Calculated properties

| formula | symmetry | system | functional | remark | result |
|---|---|---|---|---|---|
| Ir2CoNi | No. 139 | nickel-site iron (Fe_Ni), 1/8 substitution | HISS | doubtful: the cells may be in different spin or electronic states, so their differences needn't come from the stated change | average DOS within approximately ±0.4 eV of the Fermi level 0.431 states/eV per atom; degree of spin polarisation around EF -27.78 %; net μ_spin per cell 43.98 μB |
| Nb2SC MAX phase | - | sulfur-site selenium (Se_S), 1/8 substitution | DFT-r2SCAN | - | average DOS within approximately ±0.4 eV of the Fermi level 0.426 states/eV per atom |
| Ca3Cu2Zn2Sb4 | P-3m1 | neutral Cu vacancy, 44-atom cell | DFT-HSE06 | - | average DOS within approximately ±0.4 eV of the Fermi level 0.088 states/eV per atom |
| SrCa2In2Ge | Cmcm | - | DFT-PBEsol | - | average DOS within approximately ±0.4 eV of the Fermi level 0.495 states/eV per atom |
| LaYRu2Si2 | P4mm | Sr substituting for La, 25% Sr | MGGAC | - | average DOS within approximately ±0.4 eV of the Fermi level 0.580 states/eV per atom |
| NbMo15 | No. 221 | neutral molybdenum monovacancy (V_Mo) (site 3 of 4), cell size N_atoms = 32 | DFT-PBEsol | - | average DOS within approximately ±0.4 eV of the Fermi level 0.629 states/eV per atom |
| W2TiMoSe8 | No. 25 | selenium-site bismuth (Bi_Se) (next to 1 Mo and 2 W), 1/16 substitution | rVV10 | - | average DOS within approximately ±0.4 eV of the Fermi level 0.515 states/eV per atom |
| MgScCo4B4 | No. 123 | neutral antisite cobalt on the boron sublattice (Co_B) (site 1 of 2), cell size N_atoms = 40 | DFT-PBEsol | - | average DOS within approximately ±0.4 eV of the Fermi level 0.535 states/eV per atom |
| VMo8 | No. 139 | - | DFT-r2SCAN | - | average DOS within approximately ±0.4 eV of the Fermi level 0.575 states/eV per atom |
| TlMnVCl6 | No. 149 | neutral chlorine monovacancy (v_Cl), cell size N_atoms = 27 | DFT-PBEsol | - | average DOS within approximately ±0.4 eV of the Fermi level 0.444 states/eV per atom; degree of spin polarisation around EF 99.99 %; net μ_spin per cell 22 μB; maximum site-projected spin moment 4.385 μB |
| triiron silicide | No. 225 | silicon-site beryllium (Be_Si), 1/8 substitution | DFT-PBEsol | - | average DOS within approximately ±0.4 eV of the Fermi level 0.966 states/eV per atom; degree of spin polarisation around EF 16.03 %; maximum site-projected spin moment 2.432 μB |
| VWGeSi3 | P4mm | Ga substituting for Ge, 1 in 4 | DFT-PBEsol | - | average DOS within approximately ±0.4 eV of the Fermi level 0.343 states/eV per atom |
| ordered Sn0.4375Ge0.375Si0.1875 | No. 156 | neutral tin monovacancy (V_Sn) (site 6 of 7), cell size N_atoms = 48 | DFT-r2SCAN | - | average DOS within approximately ±0.4 eV of the Fermi level 0.166 states/eV per atom |
| K2NaCdF6 | I4/m | - | OFR2 | doubtful: the average over energy may be far from the value at the Fermi level itself, and can even change the other way | average DOS within approximately ±0.4 eV of the Fermi level 0.555 states/eV per atom |
| HfNb17C15 | No. 8 | - | WC | - | average DOS within approximately ±0.4 eV of the Fermi level 0.332 states/eV per atom |
| FeNi2InC | No. 123 | - | HISS | not the ground state | average DOS within approximately ±0.4 eV of the Fermi level 0.235 states/eV per atom; degree of spin polarisation around EF 11.04 %; maximum site-projected spin moment 2.685 μB |
| Sc4S3 | No. 65 | neutral sulfur monovacancy (V_S) (site 1 of 2), cell size N_atoms = 28 | r²SCAN-L | - | average DOS within approximately ±0.4 eV of the Fermi level 0.653 states/eV per atom |
| In2NAs | Pmc21 | - | DFT-HSE06 | - | average DOS within approximately ±0.4 eV of the Fermi level 0.049 states/eV per atom |
| Sc4AgGa2Al | No. 166 | neutral silver monovacancy (V_Ag), cell size N_atoms = 32 | mBEEF | - | average DOS within approximately ±0.4 eV of the Fermi level 0.676 states/eV per atom |
| YAuGe | Cmcm | - | r²SCAN+SOC | - | average DOS within approximately ±0.4 eV of the Fermi level 0.361 states/eV per atom |
| Ba2CaAu | No. 99 | barium-site strontium (Sr_Ba) (9-fold site), 1/16 substitution | r²SCAN+SOC | - | average DOS within approximately ±0.4 eV of the Fermi level 0.966 states/eV per atom |
| Ti3IrCo2 | P4/mmm | neutral Ti vacancy (8-fold site), 24-atom cell | DFT-PBEsol | - | average DOS within approximately ±0.4 eV of the Fermi level 1.035 states/eV per atom; degree of spin polarisation around EF 3.71 % |
| TiTaNi2Si2 | No. 38 | - | MS-B86bl | - | average DOS within approximately ±0.4 eV of the Fermi level 0.603 states/eV per atom |
| Sc2Pd2Ge3 | No. 11 | neutral hydrogen interstitial (H_i), cell size N_atoms = 28 | BEEF-vdW | - | average DOS within approximately ±0.4 eV of the Fermi level 0.448 states/eV per atom |
| Au4Sn2Sb | No. 11 | - | OFR2 | - | average DOS within approximately ±0.4 eV of the Fermi level 0.421 states/eV per atom |
| Mg4LaZn | No. 51 | neutral antisite magnesium on the zinc sublattice (Mg_Zn), cell size N_atoms = 24 | DFT-r2SCAN | - | average DOS within approximately ±0.4 eV of the Fermi level 0.517 states/eV per atom |
| Nb3B4 | No. 12 | niobium-site hafnium (Hf_Nb) (7-fold site), 1/15 substitution | r²SCAN+SOC | - | average DOS within approximately ±0.4 eV of the Fermi level 0.274 states/eV per atom |
| InGa3AsSb3 | R3m | neutral Ga-on-In antisite, 32-atom cell | DFT-HSE06 | - | average DOS within approximately ±0.4 eV of the Fermi level 0.039 states/eV per atom |
| CePd2Al2In6 | No. 12 | - | DFT-r2SCAN | - | average DOS within approximately ±0.4 eV of the Fermi level 0.441 states/eV per atom; degree of spin polarisation around EF 37.65 %; maximum site-projected spin moment 1.071 μB |
| α-MoB2 | P6/mmm | - | DFT-r2SCAN | - | average DOS within approximately ±0.4 eV of the Fermi level 0.476 states/eV per atom |
| RuCo4Cu4 | No. 139 | - | DFT-PBEsol | - | average DOS within approximately ±0.4 eV of the Fermi level 1.017 states/eV per atom; degree of spin polarisation around EF -44.18 %; maximum site-projected spin moment 1.643 μB |
| Ta2PdS6 | C2/m | - | rVV10 | - | average DOS within approximately ±0.4 eV of the Fermi level 0.139 states/eV per atom; arithmetic mean of the Voigt and Reuss shear moduli 24.26 GPa; Young's modulus (Voigt–Reuss–Hill average) 62.22 GPa; Poisson's ratio (Hill) 0.282 |